Calculated properties

compound, space group, method, reflectance (450 nm) [%], reflectance (550 nm) [%], reflectance (633 nm) [%], reflectance (650 nm) [%]
ordered Mg0.5Zn0.5TiPd2, #166, r2SCAN meta-GGA, 41, 46, 54, 54